DFT results

Within r2SCAN+U, Cu3Ti2Ta2O12 [C2/m] is found to have an electrons per atom (filled shells, Cu 3d) of 9.2, a band centre from the valence band top (filled shells, Cu 3d) of -3.40 eV, an electrons per atom (filled shells, Ti 3d) of 1.8, a band centre from the valence band top (filled shells, Ti 3d) of -3.35 eV, an electrons per atom (filled shells, Ta 5d) of 2.3 and a band centre from the valence band top (filled shells, Ta 5d) of -4.33 eV.
Within r2SCAN, ordered LaCoSn0.5Si0.5 [P4mm, tetragonal] is found to have an electrons per atom (filled shells, Sn 5s) of 1.3, a band centre from the Fermi level (filled shells, Sn 5s) of -7.69 eV, an electrons per atom (filled shells, Sn 5p) of 3.0, a band centre from the Fermi level (filled shells, Sn 5p) of -2.44 eV, an electrons per atom (filled shells, Si 3p) of 3.1 and a band centre from the Fermi level (filled shells, Si 3p) of -2.65 eV.
Within r2SCAN, Pt5ZnAl2 [Cmmm] is found to have an electrons per atom (filled shells, Pt 5d) of 9.1, a band centre from the Fermi level (filled shells, Pt 5d) of -3.70 eV, an electrons per atom (filled shells, Zn 3d) of 10, a band centre from the Fermi level (filled shells, Zn 3d) of -7.47 eV, an electrons per atom (filled shells, Al 3p) of 2.2 and a band centre from the Fermi level (filled shells, Al 3p) of -5.14 eV.
Within r2SCAN+U, UK3Si2O8 [P-3m1, trigonal] is found to have an electrons per atom (filled shells, K 3p) of 6.0, a band centre from the valence band top (filled shells, K 3p) of -12.21 eV, an electrons per atom (filled shells, U 6d) of 1.7, a band centre from the valence band top (filled shells, U 6d) of -4.07 eV, an electrons per atom (filled shells, U 5f) of 2.5 and a band centre from the valence band top (filled shells, U 5f) of -1.60 eV.